Simulation summary

According to PBEsol, tetragonal Ni2Ga2N (P4/mmm) has a V/N of 12.2 Å³/atom.
According to PBE, monoclinic Ta2Nb4C3 (C2/m) (C2/m-ordered, unlike-pair fraction 39%) has a theoretical Eg of 0.00 eV.
At the EDIP (force field) level, 3C-SiC (F-43m) (-3% (001) biaxial strain) shows a minimum optical phonon frequency ω_min at the Γ point (imaginary modes negative) of 1027 1/cm.
At the PBE level, an atomically thin sheet of Ge2MoCrS6 (remark: not the ground state) shows a WF of 5.18 eV.
At the MS2 level, cubic AlAs (F-43m) (lattice parameters set to AlP values) shows a hole effective mass (harmonic mean over directions) of 0.308 m_0.
At the PET-OMat-S (machine-learned potential) level, tetragonal Hf2VC3 (I4/mmm) shows a V/N of 11.5 Å³/atom.
According to SCAN, tetragonal PbHgSeTe (P4/mmm) (P = 6 GPa) has a density of states N(E) averaged over approximately EF ± 0.2 eV of 0.235 states/eV per atom and a mean Fermi velocity ⟨vF⟩ of 8.136 10⁵ m/s.
According to LDA, triclinic CuWS4 (P-1) has an E_form of -0.56 eV atom⁻¹.